Calculated properties

Crystal & Space group & Method & Remark & Mixing energy relative to MnS2 and MoS2 in the R-3m structure [meV atom⁻¹] \\
\hline
Mn3MoS8 & R-3m & rVV10 & doubtful: the cell and its end members may not have kept one structure & 37.91 \\